## SiO2/Si(110) interface, Si atom (bonded to 3 O at 1.62 to 1.65 Å and 1 Si at 2.43 Å; 1.4 Å from the defect's centre; 4.4 Å into the amorphous SiO2 from the interface) at an O vacancy (charge 0; 3.4 Å into the amorphous SiO2 from the interface) in a stack
HSE06 results
remark: one small model of the interface
ground-state Si partial charge from intrinsic atomic orbitals: 1.38 e

## HfO2/SiO2 on Si(001), Si atom (bonded to 1 O at 1.67 Å, 1 N at 1.71 Å and 2 Si at 2.30 to 2.32 Å; bonded to the added N; 0.7 Å into the Si from the Si/SiO2 interface at the channel's upper face) at a Si dangling bond (backed by two Si and one O) with added NH2 (charge 0; 0.2 Å into the amorphous SiO2 from the Si/SiO2 interface at the channel's upper face) in a stack
HSE06 results
remark: one small model of the interface
ground-state Si partial charge from intrinsic atomic orbitals: 0.95 e